Simulation summary

Calculations on the reaction W-O + HF → W-F + H-O of one molecule with one W-O bond in a-WO3 (at one 1.93 Å bond picked as typical, with the attacked W bonded to 6 O, and the leaving O to 2 W at an angle of 109° to the bond) with transition-state theory on r2SCAN+rVV10 (remark: not checked against measurements; a learned potential made the glass; its cells are open ones, with large voids; may be several orders of magnitude too high; the search is unsure in glasses with a metal; the attacked bond doesn't fully break; no tunnelling or back reaction) yield a log₁₀ of the elementary-step rate constant in s⁻¹ once the molecule has reached the bond, at 25 °C of -1.0 and a common logarithm of the rate per bond in s⁻¹ at sorption equilibrium with 1 bar of gas at 25 °C of -1.0.
With optB88-vdW on rev-vdW-DF2 geometries, we obtain for an ordered monolayer of the carboxylic acid C7H5F9O2 (R-COOH → RCOO* + ½ H2, R = 1H,1H,2H,2H-perfluorohexyl) on (0001) face of bare cobalt (2.72 molecules per nm², 1 per cell) (remark: not checked against measurements; uncertain by about 0.2 μB) a ΔM_spin of the FM slab upon adsorption of -0.1 μB per molecule.
Calculations on a Cl atom (bonded to Si; Cl-Si 2.20 Å) of intact adsorbed Si2Cl6 on bare Si0.5Ge0.5(100), with buckled dimers (p(2×2)) (coverage 0.82 per nm²) with r2SCAN ΔSCF on r2SCAN+rVV10 geometries (remark: its lab check passed, but had no case like this; one random arrangement of the alloy; at best metastable, as a reacted form is lower) yield a Cl 2p3/2 binding energy (referenced to the vacuum level of the adsorbate-free surface, calibrated to one measured line) of 203.17 eV.
With r2SCAN+rVV10, we obtain for an isolated slab with 6 metal-atom layers built from bulk P42/nmc Hf0.5Zr0.5O2 in the (101) orientation (indexed on a 3.6 × 3.6 × 5.2 Å cell, Hf and Zr in alternate planes, with 2 H2O taken up on each face, doped with 1 Sr for Hf and 1 O vacancy per 45 Å² cell, dopants in the second cation layer at the face with the higher vacuum level before doping) (remark: not checked against measurements; includes a lasting rearrangement of the host; sensitive to the arrangement of H; the k-mesh can miss a band edge) an ionization energy of the face with the higher pre-doping vacuum level of 5.67 eV, a vacuum level minus VBM at the face whose vacuum level was lower before doping of 6.91 eV, an electron affinity at the face with the higher vacuum level before doping of 1.36 eV, an EA at the face with the lower vacuum level prior to doping of 2.60 eV and a calculated band gap (counting any surface states) of 4.31 eV.
Calculations on the O-S pair (OC–SC) in 4H-SiC (4H polytype, charge +1, spin 1/2, on the hexagonal site of C and the hexagonal site of C, about C1 symmetry, nucleus: Si with 1 O at 1.77 Å and 3 C at 1.84 to 1.88 Å, 3.22 Å from the atom with the most spin) with HSE06 (remark: probably depends on the cell's size; sensitive to the k-mesh; rough, as it's sensitive to the k-mesh; the isotropic part lacks core polarization) yield a ²⁹Si a_iso of -54.2 MHz and an anisotropic ²⁹Si hyperfine constant b (A∥ = a + 2b) of -1.31 MHz.
With r2SCAN+rVV10, we obtain for the ligand transfer F* + Sn(CH3)4 → CH3* + SnF(CH3)3, which hands CH3 to a top Hf atom (originally bonded to 6 F) on HfF4(100) surface (1.52 nm² cell) (remark: not checked against measurements) a most strongly bound state energy found, relative to the isolated reactants of -0.82 eV and a reaction energy from the most strongly bound state found to the separated products of 1.98 eV.
Calculations on polar orthorhombic (Pca21) HfO2 with Al on 6.25% of the cation sites and Nb on 6.25% of the cation sites ((001) film at 0% biaxial strain, one quasi-random Hf28Al2Nb2O64 cell, uniform polarization reversal through the tetragonal structure) with PBEsol (remark: the same calculation in r2SCAN+rVV10 missed its lab check; the tetragonal structure is distorted; real films switch at far lower fields) yield an intrinsic coercive field from the maximum slope of the switching path, forward of 14.3 MV/cm and an Ec,int from the path's maximum slope, backward direction of 15.3 MV/cm.
With r2SCAN+rVV10, we obtain for the reaction Hf-O + H2 → Hf-H + H-O of one molecule with one Hf-O bond in a-Hf2Si2O5N2 (at one 1.96 Å bond picked for a low transition state, with the attacked Hf bonded to 4 O and 2 N, and the leaving O to 1 Si and 1 Hf at an angle of 131° to the bond) (remark: this method missed its lab check on reaction energies; a learned potential made the glass; other bonds change too; the search is unsure in glasses with a metal; the attacked bond doesn't fully break) a reaction energy ΔE referenced to the isolated molecule and the bare glass, negative if favorable of 0.81 eV.
Calculations on the recoil ejection of N from the surface of initially bare cubic TaN(100), then modified (N replaced by O: 5.2 per nm²) (kick along the outward normal to the N atom, which has 4 N-Ta bonds to the surface and lies 2.38 Å below the highest atom, 0.77 nm² cell at 0 K) with r2SCAN molecular dynamics (remark: not checked against measurements; r2SCAN probably overstates the slab's magnetism; it probably has to squeeze past another atom; a weaker kick sends it skimming sideways, and might free it in the end) yield a recoil energy threshold of 10.9 eV and a threshold recoil energy as a multiple of the removal energy without relaxation of 1.25.
With DD-PBE0 on HSE06 geometries, we obtain for Cu on Ga's site in zinc-blende GaP (space group F-43m) (charge -1, spin 1/2, about C1 symmetry, nucleus: Cu with 4 P at 2.29 to 2.30 Å, part of the defect and with the most spin) (remark: transition-metal guests' couplings missed their lab check; the orbital term is left out, and may be large) an anisotropic part (A∥ − A_iso)/2 of the ⁶³Cu hyperfine interaction of -75.5 MHz.
Calculations on one impact of a neutral 25 eV He atom on bare W(100) slab (incident along the normal, on a line that passes 1.81 Å from W at the top and 1.89 Å from W at the top, slab at 0 K) with r2SCAN molecular dynamics (remark: one trajectory, not a mean) yield a maximum depth d_max of He below the topmost host atom (negative above it) of 4.27 angstrom and a minimum projectile–W distance along the trajectory of 1.02 angstrom.
Calculations on the saddle point for the gas-phase NiCl2 + HI → NiClI + HCl protonolysis reaction (triplet path) with ωB97X-D3(BJ) yield a length of the Ni-Cl bond being cleaved of 2.24 angstrom, a Mayer bond order of the scissile nickel–chlorine bond of 0.69, a length of the H-I bond being cleaved of 1.83 angstrom, a Mayer bond order of the scissile hydrogen–iodine bond of 0.55, a d(Ni–I) of the forming bond of 2.59 angstrom and a Mayer bond order of the forming Ni-I bond of 0.67.
Calculations on O vacancy decorated with 2 H atoms near the (001) interface of monoclinic HfO2 on amorphous SiO2 (6.2 Å into the amorphous SiO2 from interface 1) with TASK (remark: one site in one model; a metastable level in HSE06; the passivant doesn't stay bonded at the defect; includes a wider rearrangement of the stack; an unsure charge correction; its depth differs with its charge; the same calculation in HSE06 missed its lab check) yield a (+4/+2) charge transition level above the VBM of monoclinic HfO2 of 3.13 eV.
Calculations on the band of the torsion of OH bonded to Si (mixed with the bend of MoH bonded to two N and O; the highest in wavenumber of 3 such; one mode per cell) at the reacting site after the step O-Mo(NMe2)3* → O-MoH(NMe2)2* + MeN=CH2 (earlier: Mo(NMe2)4 binds at O-H and loses NMe2 as HNMe2) on α-cristobalite SiO2(101) slab bearing 4.9 single silanols (≡Si-OH) per square nanometer of surface (1.6 nm² cell) with r2SCAN+rVV10 (remark: such values missed their lab check in r2SCAN+rVV10; the product may have lower forms) yield a harmonic frequency ω of 630 1/cm and a harmonic band position after H → D exchange of 451 1/cm.
Calculations on the reaction Cu(hfac)(vtms)* → Cu(hfac)* + vtms* on Cu(111) (hfac: hexafluoroacetylacetonate, vtms: vinyltrimethylsilane, SiC5H12) with harmonic transition-state theory on optB88-vdW//rev-vdW-DF2 (remark: the same calculation in rev-vdW-DF2 missed its lab check on barriers; only an estimate, as no saddle converged) yield a lg(k_fwd/s⁻¹) at 200 °C of 4.6, a lg(k_fwd/s⁻¹) at 300 °C of 5.9, a lg(k_fwd/s⁻¹) at 400 °C of 6.9, a log₁₀(k_−1/s⁻¹), reverse step, per site with θ = 1 for each reacting adsorbate, T = 300 °C of 10.7 and a log10 of the reactive sticking coefficient at 300 °C of 0.0.
With r2SCAN+rVV10, we obtain for a surface Si atom (bonded to Si and 4 Ti, and to C of the adsorbate; 0.1 Å above the adsorbate-free surface's top heavy atom) beside intact adsorbed RuCp2 on pristine (001) facet of C54-type TiSi2 (coverage 0.64 per nm²) (remark: the thin slab distorts; the surface is metastable, as it has a lower form; partly dissociated, with a bond stretched by over 18%; a bond of the surface opens) a d(Si–Si) of 2.51 angstrom, a smallest bonded Si–Ti distance of 2.63 angstrom, a length of the longest silicon–titanium bond of 2.96 angstrom and a silicon–carbon bond distance to the adsorbate of 1.97 angstrom.
Calculations on a substitutional H impurity at the O site (HO) in corundum (Al2O3) (charge -2, 1 unpaired electron, H relaxed off the site, like an interstitial beside a vacancy, no free-carrier scattering, 1e20 defects/cm³, averaged over directions) with r2SCAN + T-matrix and Boltzmann transport (remark: this method missed its lab check on dopants that give free carriers; the defect's scattering is probably a little low; leaves out scattering by the defect's spin or reorientation) yield a lattice contribution to thermal conductivity at 300 K including boundary scattering with Lb = 20 nm of 10.1 W/m-K, a lattice contribution to thermal conductivity at 300 K including boundary scattering with Lb = 100 nm of 14.9 W/m-K and a lattice contribution to thermal conductivity at 300 K including boundary scattering with Lb = 1000 nm of 20.8 W/m-K.
Calculations on an O atom (bonded to 2 In and 1 Ga; 3.36 Å from the defect) at an O vacancy (charge +2; the missing O was bonded to 2 Ga; nearest metals Ga at 2.2 Å, Ga at 2.7 Å, Ga at 2.9 Å, In at 3.4 Å and In at 3.5 Å) in amorphous In-Ga-O with In:Ga = 1:2 with HSE06 on r2SCAN geometries (remark: such values missed their lab check; a learned potential made the glass) yield a C_Q (e²qQ/h) of ¹⁷O of 5.49 MHz.
Calculations on a substitutional Co impurity at the Ti site (CoTi) in anatase TiO2 (net spin 4 μB at charge -1 and 3 μB at charge -2) with HSE06 (remark: the host also self-traps holes; such energies were too low in their lab check) yield a photon energy of vertical emission on hole capture at charge -2, if radiative of 1.44 eV and a vertical hole photoionization energy of the defect in charge state -1 of 3.18 eV.
Calculations on the Σ3 (111)[1-10] symmetric tilt grain boundary in fluorite NiSi2 (pulled along its normal at 0 K with the lateral lattice held, 30-site bicrystal 3.8 Å across at its narrowest with boundaries 16 Å apart, 450 eV cutoff) with r2SCAN (remark: not checked against measurements; usually a few % past an instability) yield a theoretical tensile strength (peak normal stress) of 14.3 GPa.
Calculations on Ti in an interstitial position (Ti_{i}) in cubic Y2O3 (space group Ia-3) (in the lowest form on its migration path) with HSE06 (remark: depends on the cell's size; not checked against measurements) yield a P_min (q = +4, EF at VBM), lowest principal value of the elastic dipole tensor Pij (P > 0 for expansion) of 20.3 eV, an intermediate principal value of the elastic dipole tensor (positive = expansive) for charge state +4, Fermi level at the VBM of 20.3 eV and a highest elastic dipole principal value for the defect with charge +4, Fermi level at the top of the valence band (expansion positive) of 22.2 eV.
With binary-encounter-Bethe (BEB) theory on G0W0 levels//ωB97X-D3(BJ), we obtain for gaseous tBu-amd (name: the neutral radical of the N,N'-di-tert-butylacetamidinato ligand) (remark: not checked against measurements) a k_ion (Maxwellian electrons, kBT = 2 eV) of 6.9e-16 m³/s, a k_ion (Maxwellian electrons, kBT = 3 eV) of 5.9e-15 m³/s, a k_ion (Maxwellian electrons, kBT = 5 eV) of 4e-14 m³/s and a k_ion (Maxwellian electrons, kBT = 10 eV) of 2.2e-13 m³/s.
With r2SCAN, we obtain for O in an interstitial position (O_{i}) in AlN (net spin 1 μB at charge -1 and 0 μB at charge -2, in a metastable form at charge -2) (remark: one charge is never the lowest (negative U); such energies were too low in their lab check) a vertical emission energy for radiative electron capture at charge state -1 of 0.60 eV, a vertical excitation energy from the defect level to the CBM, initial charge state -2 of 3.74 eV, a photon energy of vertical emission on hole capture at charge -2, if radiative of 1.17 eV and a vertical hole photoionization energy of the defect in charge state -1 of 4.31 eV.
With HSE06, we obtain for Ni in an interstitial position (Ni_{i}) in rock-salt PbS (remark: a lower state may be missing; spin-orbit coupling matters here, and is left out; less sure for a partly filled d or f shell; a charge may not be stable; this method missed its lab check) a (+2/+1) defect level above the top of the valence band of 0.05 eV and a (+2/+1) defect level below the bottom of the conduction band of 0.76 eV.
With LC-ωPBE-D3(BJ)/SMD//B3LYP-D4, we obtain for aqueous-phase scission of the silicon–oxygen bond in Si(OH)F2-OSiH3 (a molecular model for SiO2) by H3PO4 (2 further explicit waters, etchant at 1 mol/L, associative path) (remark: this method missed its lab check) a G_rel of the reactant complex (RC) at 25 °C, with the infinitely separated reactants set to zero of 5.6 kJ mol⁻¹, a ΔG_TS1 relative to the sum of the isolated reactants (Si–O bond making, T = 25 °C) of 23.5 kJ mol⁻¹, a ΔG of the first intermediate (adduct) vs. separated reactants at 25 °C of 11.5 kJ mol⁻¹, a Gibbs free energy change from the separated reactants to the second intermediate, an adduct, at 25 °C of 43.0 kJ mol⁻¹ and a Gibbs free energy of the product complex relative to the separated reactants at 25 °C of 31.0 kJ mol⁻¹.
With r2SCAN on HSE06 geometries, we obtain for the C-Sc pair (CO–ScHf) in HfZrO4 (space group Pc) (polar orthorhombic phase, Hf and Zr in alternate (001) planes, charge +2, spin 1/2, on the O site with 1 Hf and 2 Zr at a mean 2.11 Å, about C1 symmetry, nucleus: O with 1 C at 1.36 Å, 1 Sc at 2.17 Å, 1 Hf at 2.21 Å and 1 Zr at 2.60 Å, 1.36 Å from the atom with the most spin) (remark: in a test radical the isotropic part was over 25% off the all-electron value) a Fermi contact hyperfine coupling a_iso of ¹⁷O of -22.1 MHz and an axial component of the ¹⁷O hyperfine tensor, (A∥ − A_iso)/2 of -17.9 MHz.
Calculations on an O atom (neighbours Ga at 1.85 Å (which has 4 O), Ga at 1.93 Å (5 O), Zn at 2.12 Å (4 O), In at 2.25 Å (6 O); 3.6 Å from the defect) at an O vacancy (charge 0; the missing O was bonded to 2 In and 1 Ga; nearest metals In at 1.7 Å, In at 1.8 Å, Ga at 2.2 Å, Ga at 2.9 Å and In at 3.4 Å) in low-density amorphous InGaZnO4 (5.24 g/cm³) with r2SCAN with half a core hole (remark: such values missed their lab check; a learned potential made the glass) yield an O K-edge XAS onset shift vs. the same atom in the defect-free structure of -0.29 eV and a change in oxygen K-edge X-ray absorption centroid energy from that of the same atom without the defect of 0.34 eV.
Calculations on bond-breaking attack by aqueous H2O2, whose O–O bond stays intact, on the Sn–O bond of the Sn-silicate model cluster SnF3–OSi(OH)3 (3 further explicit waters, etchant at 1 mol/L, a path on which the metal first binds the new group) with r2SCAN-D4/SMD//B3LYP-D4 (remark: this method missed its lab check; includes the metal's uptake of water; the metal may hold too few waters; forms with a further bridge, which can be much lower, were left out) yield a G_rel of the reactant complex (RC) at 25 °C, with the infinitely separated reactants set to zero of -120.2 kJ mol⁻¹, a ΔG_TS1 relative to the sum of the isolated reactants (Sn–O bond making, T = 25 °C) of -76.4 kJ mol⁻¹, a Gibbs free energy of the first intermediate (bond intact, new non-water ligand on the metal) relative to the separated reactants at 25 °C of -116.1 kJ mol⁻¹, a TS2 free energy vs. free reactants (2 H transfers, 25 °C) of -106.9 kJ mol⁻¹, a Gibbs energy of the 2nd intermediate with respect to the infinitely separated reactants at 25 °C (bond retained, new group other than water coordinated to the metal) of -111.7 kJ mol⁻¹ and a Gibbs energy ΔG of the Sn–O bond-breaking transition state TS3 at 25 °C referenced to infinitely separated reactants of -62.8 kJ mol⁻¹.
Calculations on the Ca-vacancy pair (CaHf–VO) in baddeleyite-type HfO2 (on the O site with 3 Hf neighbours at a mean 2.08 Å, net spin 1 μB at charge +1 and 0 μB at charge 0) with HISS (remark: one charge is never the lowest (negative U); such values missed their lab check) yield a ħω_eff, charge state q = +1, along the +1/0 configuration coordinate of 30 meV, a reorganisation energy λ for q = 0, starting at the q = +1 equilibrium geometry of 1.53 eV, a Huang–Rhys S of the final charge state 0 after a vertical transition at the geometry of charge state +1 of 42, a ħω_eff, charge state q = 0, along the +1/0 configuration coordinate of 32 meV and a luminescence band width at 0 K for capture of an electron by the defect with charge +1 of 0.58 eV.
With transition-state theory on r2SCAN+rVV10, we obtain for one HCl molecule in a-GeS2 (remark: not checked against measurements; a learned potential made the glass; may hold only below about 10^4 Pa; for the intact gas, which may also react with the glass; may be too low, as a cell with no path isn't counted; uncertain by an order of magnitude or more; a real film may be far more permeable; in some cells the top is approximate, as no saddle converged) a log10 permeability in mol/(m s Pa) at 25 °C (dilute-gas limit, median of 4 cells) of -21.9.
Calculations on a Mo atom (in F6Mo; bonded to 6 F, and to O of the surface) of reacted MoF6 (turned into F6MoO (with O from the slab, on Ga)) on GaN(0001), with OH on three in four of the top Ga atoms and H2O on the rest (coverage 0.95 per nm²) with r2SCAN on r2SCAN+rVV10 geometries (remark: the slab has an unscreened polarization field; the surface is metastable, as it has a lower form; other products may be lower) yield a ground-state QTAIM charge of Mo of 3.02 e.
Calculations on O on N's site next to O on N's site in h-BN (space group P63/mmc) (at the measured lattice, charge +1, spin 1/2, about Cs symmetry, nucleus: N with 3 B at 1.42 to 1.46 Å, 2.89 Å from the atom with the most spin, mean of 2 alike) with r2SCAN on HSE06 geometries (remark: in a test radical the isotropic part was over 25% off the all-electron value) yield a ¹⁴N isotropic hyperfine coupling constant of 0.32 MHz and an axial part b of the ¹⁴N hyperfine interaction (A∥ = a_iso + 2b) of -0.13 MHz.